[r²SCAN] monoclinic Co2SnGe [No. 14], H_i (remark: in a cell of 16 atoms, may include the filling of a band): Eb of one added H atom = -0.14 eV
[r²SCAN+rVV10] tetragonal NaLiMg4Al10Te20 [No. 82]: bulk modulus B = 31 GPa
[r²SCAN] rhombohedral CaHfO3 [No. 148]: mass density = 6.56 g cm⁻³, energy relative to competing phases = 31 meV per atom, energy of cohesion = 7.02 eV atom⁻¹
[r²SCAN] SnGe2O6 [P42/mnm]: modulus of rigidity (G) = 126 GPa, modulus of elasticity in tension = 320 GPa
[r²SCAN+rVV10] orthorhombic LiMg2AlTe4 [No. 31]: modulus of rigidity (G) = 13 GPa, modulus of elasticity in tension = 35 GPa
[r²SCAN+rVV10] orthorhombic CaGeAs [No. 63]: enthalpy of formation = -0.76 eV atom⁻¹
[r²SCAN+rVV10] AlSiAsO6 [P42nm]: mass density = 4.93 g cm⁻³, energy of cohesion = 5.67 eV atom⁻¹
[r²SCAN] (1 1 0)-oriented tetragonal CdGeN2 surface [No. 122]: surface energy σ = 1.66 J/m^2
[r²SCAN] trigonal NaAg2Te2 [No. 164]: enthalpy of formation = -0.39 eV atom⁻¹
[r²SCAN] monoclinic Mn3Fe2Ge2Si [No. 8]: bulk modulus B = 100 GPa
[r²SCAN+rVV10] monoclinic LiCuCdSiSe2S2 [No. 5]: magnetic moment = 0.00 μB/atom
[r²SCAN] NaGdOs3Si3 [P4/nmm]: theoretical band gap Eg = 0.00 eV